Compound, Space group, Functional, Volume [Å³ per atom]
rhombohedral AlIn3Sb2As2, "R3m, rhombohedral", PBEsol, 30